{"formula": "ZrSnO4", "sg": "I-4m2", "xc": "RPA@r2SCAN", "enthalpy of formation [eV atom⁻¹]": -2.71}
{"formula": "SrAuO2", "sg": "C2/m", "xc": "r2SCAN", "enthalpy of formation [eV atom⁻¹]": -1.72}
{"formula": "Sc2AlN3", "sg": "Pmmm", "xc": "PET-OMAD-S (machine-learned potential)", "enthalpy of formation [eV atom⁻¹]": -1.75}
{"formula": "Ca2TiPbO6", "sg": "Fm-3m", "xc": "r2SCAN", "enthalpy of formation [eV atom⁻¹]": -2.50}
{"formula": "TaNbRu4Pt2", "sg": "I4/mmm", "xc": "SevenNet-0 (machine-learned potential)", "enthalpy of formation [eV atom⁻¹]": -0.41}
{"formula": "Ca2WS5", "sg": "C2", "xc": "PBEsol", "enthalpy of formation [eV atom⁻¹]": -1.17}
{"formula": "CaAlPO", "sg": "P63mc", "xc": "PBEsol", "enthalpy of formation [eV atom⁻¹]": -1.96}
{"formula": "IrGe2", "sg": "Fm-3m", "xc": "MACE-MPA-0 (machine-learned potential)", "enthalpy of formation [eV atom⁻¹]": -0.25}
{"formula": "La3Sb2S", "sg": "P-3m1", "xc": "HSE06", "enthalpy of formation [eV atom⁻¹]": -1.77}
{"formula": "LiZrPdGa", "sg": "F-43m", "xc": "TPSS", "enthalpy of formation [eV atom⁻¹]": -0.62}
{"formula": "SnPtS4", "sg": "P-3m1", "xc": "rev-vdW-DF2", "enthalpy of formation [eV atom⁻¹]": -0.48}
{"formula": "NaTlCdSe2", "sg": "C2/m", "xc": "optB88-vdW", "enthalpy of formation [eV atom⁻¹]": -0.77}
{"formula": "TlAlPAs", "sg": "R3m", "xc": "r2SCAN", "enthalpy of formation [eV atom⁻¹]": -0.25}
{"formula": "Cd3S2Te", "sg": "Imm2", "xc": "r2SCAN", "enthalpy of formation [eV atom⁻¹]": -0.72}
{"formula": "ScPtSn", "sg": "F-43m", "xc": "PBEsol", "enthalpy of formation [eV atom⁻¹]": -1.03}
{"formula": "ScBiAs2Se4Te2", "sg": "Cm", "xc": "r2SCAN+D3(BJ)", "enthalpy of formation [eV atom⁻¹]": -0.55}
{"formula": "TaNiB4", "sg": "Cmmm", "xc": "PET-OMat-S (machine-learned potential)", "enthalpy of formation [eV atom⁻¹]": -0.26}
{"formula": "AgIn2", "sg": "R-3m", "xc": "HSE06", "enthalpy of formation [eV atom⁻¹]": 0.03}
{"formula": "HfTiSe2Te2", "sg": "P-3m1", "xc": "BEEF-vdW", "enthalpy of formation [eV atom⁻¹]": -0.90}
{"formula": "SrGa2O4", "sg": "P21", "xc": "SevenNet-0+D3(BJ) (machine-learned potential)", "enthalpy of formation [eV atom⁻¹]": -2.33}
{"formula": "Ti2NbPd", "sg": "Fm-3m", "xc": "optB86b-vdW", "enthalpy of formation [eV atom⁻¹]": -0.28}
{"formula": "Ag5In", "sg": "P-62m", "xc": "optB88-vdW", "remark": "doubtful: it includes the strain energy of another functional's geometry", "enthalpy of formation [eV atom⁻¹]": -0.02}
{"formula": "HfZr5In3N3", "sg": "Cm", "xc": "PET-OMat-S (machine-learned potential)", "enthalpy of formation [eV atom⁻¹]": -1.10}
{"formula": "Mg2LaNbO6", "sg": "R3", "xc": "r2SCAN", "enthalpy of formation [eV atom⁻¹]": -3.15}
{"formula": "MoP2", "sg": "Fd-3m", "xc": "BLYP", "enthalpy of formation [eV atom⁻¹]": 0.15}
{"formula": "Cu3Si", "sg": "Pmmm", "measured": "Cu3Si (phase not stated): formation enthalpy -13.6 kJ/mol, or -0.0352 eV/atom", "xc": "r2SCAN-L", "remark": "doubtful: it includes the strain energy of another functional's geometry", "enthalpy of formation [eV atom⁻¹]": 0.07}
{"formula": "MgZn5S4Se2", "sg": "P3m1", "xc": "MACE-MPA-0+D3(BJ) (machine-learned potential)", "enthalpy of formation [eV atom⁻¹]": -0.87}
{"formula": "Ag4Cl3Br", "sg": "Pm-3m", "xc": "vdW-DF-cx", "enthalpy of formation [eV atom⁻¹]": -0.62}
{"formula": "NiPt2Zn", "sg": "P4/mmm", "xc": "LDA", "remark": "doubtful: it includes the strain energy of another functional's geometry", "enthalpy of formation [eV atom⁻¹]": -0.30}
{"formula": "Nb4AuSiC2", "sg": "P-6m2", "xc": "LDA", "remark": "doubtful: it includes the strain energy of another functional's geometry", "enthalpy of formation [eV atom⁻¹]": -0.53}
{"formula": "TaNb5N6", "sg": "P-6", "xc": "r2SCAN", "enthalpy of formation [eV atom⁻¹]": -1.35}
{"formula": "Sr3Y2O6", "sg": "I4/mmm", "xc": "r2SCAN+D3(BJ)-ATM", "remark": "doubtful: it includes the strain energy of another functional's geometry", "enthalpy of formation [eV atom⁻¹]": -3.27}